1. TiNbV [P4/nmm], neutral O interstitial, 24-atom cell: GGA-PBEsol electronic DOS in a window of about ±0.4 eV centered on the Fermi energy 1.333 states/eV per atom
2. Ag-Cu-Al compound AgCuAl₄ [P3m1], neutral silver-on-aluminum antisite (site 4 of 4), 24-atom cell: HSE electronic DOS in a window of about ±0.4 eV centered on the Fermi energy 0.277 states/eV per atom
3. UNi4In [F-43m], Pb substituting for In, 1 in 4: r²SCAN electronic DOS in a window of about ±0.4 eV centered on the Fermi energy 1.030 states/eV per atom, maximum site-projected spin moment 1.569 Bohr magnetons
4. ZnNbF₆ (zinc niobium fluoride) [R3̄], neutral fluorine self-interstitial, 32-atom cell: GGA-PBEsol (remark: doubtful: the average over energy may be far from the value at the Fermi level itself, and can even change the other way) electronic DOS in a window of about ±0.4 eV centered on the Fermi energy 0.866 states/eV per atom
5. Mg3Ir2CuIn3 [P-62m], Cd substituting for Mg, 1 in 9: AM05 electronic DOS in a window of about ±0.4 eV centered on the Fermi energy 0.407 states/eV per atom
6. FeRhSe₂ (iron rhodium selenide) [P4̄m2], tellurium-for-selenium substitution, 25% Te: GGA-PBEsol electronic DOS in a window of about ±0.4 eV centered on the Fermi energy 0.692 states/eV per atom
7. IrRhCo10Ni2 [Pm]: r²SCAN electronic DOS in a window of about ±0.4 eV centered on the Fermi energy 0.922 states/eV per atom, DOS spin polarization near E_F -64.33 %, maximum site-projected spin moment 1.983 Bohr magnetons
8. Fe3Co5 [P3m1]: PBEsol+SOC electronic DOS in a window of about ±0.4 eV centered on the Fermi energy 1.252 states/eV per atom, maximum site-projected spin moment 2.455 Bohr magnetons, highest atom-resolved orbital moment m_L in absolute value 0.086 Bohr magnetons